{"formula": "tellurium-I", "experiment": "band gap 0.34 eV (hexagonal)", "xc": "DFT-PBEsol", "calculated E_g [eV]": 0.3}
{"formula": "hexagonal WMo2TaN4", "sg": "P-6m2, No. 187", "case": "neutral W-on-Mo antisite defect (W_Mo), 32-atom cell, μ_i = μ_i(pure element)", "xc": "DFT-PBEsol", "formation enthalpy [eV]": 0.5}
{"formula": "(11-20) trigonal TiGeCSi surface", "sg": "P3m1, No. 156", "case": "film 5.4 angstroms in thickness", "xc": "DFT-PBE", "conduction band minimum below the vacuum level [eV]": 4.1}
{"formula": "In2SeS", "sg": "P3m1", "case": "sheet, 4 layers", "xc": "PBE+D3(BJ)", "m_h* (harmonic average over directions) [m₀]": 2.097}